Simulation summary

We ran HSE06@PBE on TaSbO₅ (I4mm) (under 20 GPa) and found that its computed E_gap is 2.9 eV.